Simulation summary

- magnesium cadmium telluride MgCdTe₂ (space group P4̄m2, No. 115): DFT (PBEsol) theoretical electronic band gap 1.38 eV
- C₂₈H₁₆N₂ (space group C2/c, No. 15), +1.2% shear strain between [010] and [001]: rVV10 directionally averaged hole effective mass (harmonic mean) 4.102 m_0, strain-induced change in total energy -0.014 meV/atom, shear stress τ 0.023 GPa
- Mn-Fe-Pd-Ni compound MnFe₂PdNi₂ (space group P4mm, No. 99): HSEsol (remark: doubtful: it relaxed to a cell whose proportions differ from the given one's by over 8%) net magnetic moment μ 2.15 μB per atom
- SnCd₃SeTe₃ (space group Amm2, No. 38): DFT (PBEsol) average volume per atom 31.6 Å^3/atom
- Nb-Mg-Pd compound Nb₆MgPd₃ (space group Amm2, No. 38): PET-OMat-S (machine-learned potential) (remark: without LO-TO splitting) ω_max(Γ) 298 cm^-1
- platinum monosulfide (space group P6₃mc, No. 186): hybrid DFT (HSE06) mean density of states in a window of roughly ±0.2 eV centred on EF 0.622 states/eV per atom, Fermi-surface average of vF 5.711 10⁵ m/s
- tetragonal CHN (space group I4mm), at 2 GPa: r2SCAN+D3(BJ) (remark: doubtful) directionally averaged hole effective mass (harmonic mean) 2.187 m_0
- Cd₄SnSe₂Te₃ (space group R3̄m, No. 166): DFT (PBEsol) average volume per atom 25.9 Å^3/atom